Calculated properties

At the r²SCAN level, AlB2GaN4 (Cm) shows a minimum first-shell coordination distance d_min of N of 1.530 angstrom and a first-shell N bond distance (max.) of 1.911 angstrom.